First-principles data

Compound & Symmetry & Case & Method & Remark & Result \\
\hline
HfZr3O8 & Amm2 & -3% biaxial strain in the (001) plane, other dimensions held & r²SCAN & - & electron effective mass m* 0.93 m_e \\
SnGeSiSe$_{6}$ & P2 & - & PBEsol & - & ΔH$_{f}$ -0.1 eV/atom \\
GeTiCSn & P3m1 & - & PET-OMAD-S (machine-learned potential) & - & B$_{0}$ 90 GPa \\
gallium tantalum niobium nitride (Ga$_{2}$TaNbN$_{4}$) & P$\bar{6}$m2 & - & PET-OMat-S (machine-learned potential) & - & elastic stiffness c44 136.5 GPa \\
Fe-Co-Ni compound Fe$_{2}$CoNi & P4/mmm & - & rSCAN & - & ΔH$_{f}$ -0.1 eV/atom \\
Al-Ti compound Al$_{2}$Ti & Fm$\bar{3}$m & - & PBEsol & without LO-TO splitting & highest Γ-point phonon frequency 326 cm-1 \\
lutetium scandium tantalum oxide (LuSc$_{5}$Ta$_{2}$O$_{14}$) & C2 & +3.6% (001) biaxial strain & PBEsol & - & unit cell dimension a 10.37 angstrom; cell parameter along the b axis 7.396 angstrom; unit cell dimension c 6.987 angstrom; crystal density 6.110 g/cc; average nearest-neighbor distance ⟨d$_{NN}$⟩ 2.029 angstrom; minimum distance from O to its nearest neighbors 1.913 angstrom \\
NaAgSc$_{2}$Te$_{2}$Se$_{2}$ & P4/mmm & sheared by +3.6% between the [110] and [001] axes & PBEsol & - & D(E) averaged from about 0.2 eV below to about 0.2 eV above E$_{F}$ 0.264 states/eV per atom; strain-induced change in total energy 1.505 meV/atom; τ 0.600 GPa \\
orthorhombic SiSe2 & Ibam & -0.5% biaxial strain in the (100) plane & LDA & - & electron effective mass m* 0.53 m_e \\
hafnium zirconium oxide (Hf$_{3}$ZrO$_{8}$) & P$\bar{4}$m2 & - & PBE0 & - & calculated direct band gap 6.829 eV \\
Sr2Co5Cd5 & P-6m2 & - & AM05 & doubtful & D(E) averaged from about 0.4 eV below to about 0.4 eV above E$_{F}$ 1.031 states/eV per atom \\
InAlSb2 & Cm & +1% uniaxial strain along [010] & PBEsol & - & longest Sb–X distance (X = first-shell neighbor) 3.076 angstrom; mean transverse normal strain -0.416 % \\